Calculated properties

formula; case; theory; remark; (+/−) transition level below the conduction band [eV]; (+/−) transition level above the valence band [eV]
single N-for-O substitution in an amorphous InGaZnO4 model obtained by cooling at 270 K ps⁻¹; O site, originally CN = 4 with r(Zn–O) = 1.87, 1.98 Å and r(In–O) = 2.08, 2.22 Å; HISS; "a learned potential made the glass; not checked against measurements, and a related check on crystals missed; one site in one model; includes a lasting rearrangement of the glass"; 1.24; 1.95